Formula  Case  Theory  Remark  Result
Ru(0001)-(2×2) with 0.25 ML of O in hcp sites  Br atom (bonded to 3 Ru of the surface) of reacted TiBr4 (split into Br3Ti (on O and Ru) and Br (on Ru)), coverage 0.99 per nm²  RPBE ΔSCF on r²SCAN+rVV10 geometries  not checked against measurements; other products may be lower  core-level Br 3d5/2 binding-energy shift (relative to Br bonded to Ti in gaseous TiBr4, after adding the adsorbate-free surface's work function) -1.68 eV
HCl/β-Ga2O3(010) (reconstructed, initially bare, HCl coverage 10.2 nm⁻²)  reaction HCl(g) → HCl(surface, split or whole), 1.37 nm² cell  RPBE//r²SCAN+rVV10  not checked against measurements; a rebuilt layer, which a real surface needn't reach  mean reaction energy (from zero up to this coverage) -0.94 eV; mean reaction energy (from 7.3 per nm² up to this coverage) -0.50 eV